Q: What does DD-PBE0 on HSE06 geometries give for the Be_Al-Zr_Al associate in AlN (charge +1, spin 1/2, about C1 symmetry, nucleus: N with 4 Al at 1.89 to 1.90 Å, 2.88 Å from the atom with the most spin)?
A: The ¹⁴N isotropic hyperfine coupling constant is 3.69 MHz, the nitrogen-14 anisotropic hyperfine parameter (A∥ − a)/2 is 2.65 MHz, the e²Qq/h (¹⁴N) is 0.23 MHz and the net unpaired spin inside the atomic Voronoi polyhedron is 0.046 electrons.